DFT results

When an O atom (of a hydroxyl; neighbours Zn at 2.08 Å (which has 4 O), Ga at 2.13 Å (5 O), In at 2.18 Å (5 O); H at 0.974 Å; 0.97 Å from the defect) at interstitial H (charge +1; as a hydroxyl; nearest metals Zn at 2.5 Å, Ga at 2.5 Å, In at 2.6 Å, In at 3.4 Å and In at 3.4 Å) in amorphous InGaZnO4 (a-InGaZnO4) (convolved with a 1 eV broadening function, energies calibrated on the observed peak of ZnO) is calculated with LAK with a full core hole on r2SCAN geometries (remark: such values missed their lab check; a learned potential made the glass), the onset of the O K-edge absorption (where the cross-section reaches 0.25 Mb) is 533.72 eV, the centroid of the O K-edge absorption (over 528 to 548 eV) is 539.25 eV, the peak energy of the O K-edge absorption (1st of 2 peaks) is 536.0 eV and the peak energy of the O K-edge absorption (2nd of 2 peaks) is 539.4 eV.